Simulation summary

compound & space group & system & functional & EA [eV] & expt. \\
\hline
wurtzite GaAs & P63mc & (10-10) surface, ending in GaAs over GaAs, from the bulk band edges & hybrid DFT (HSE06) & 3.9 & GaAs (cubic, F-43m): electron affinity = 4.07 eV \\
MnFeO(BO3) & Pnma & (010)-oriented surface, MnFeO(BO3) termination above MnFeO(BO3), from the bulk band edges & r²SCAN+U & 3.6 & - \\